With strained cells' levels (r2SCAN, without spin-orbit coupling), we obtain for Ruddlesden-Popper Ba2ZrO4 [I4/mmm] an electrons' deformation potential of 2.3 eV. Calculations on Tm$_{4}$B$_{3}$C$_{4}$ [P$\bar{1}$] with r²SCAN yield a mean ε2 of the transitions between bands from 800 to 2500 nm of 8.0, a mean absorption of a small sphere in water from 700 to 1350 nm of 12.5 μm² per μm³ and a mean absorption of a small sphere in water from 400 to 700 nm of 14.4 μm² per μm³. Measurements on BaTi4O9 (Pmmn) find a density of 4.55 g/cm³ (298 K). With r²SCAN, we obtain for BaTi4O9 [Pmmn] a density of 4.50 g/cm³, an energy above competing phases of 9 meV/atom and a cohesive energy of 6.68 eV/atom. Calculations on Ho$_{4}$Mn$_{3}$RuSi$_{4}$ [Pm] (wavelength: 555, thickness: 200) with r2SCAN, for the best-conducting or the mean polarisation (remark: above a zero of ε1 at 0.35 eV that is too damped to count) yield an energy of the lowest plasmon for the best-conducting or the mean polarisation of 16.31 eV.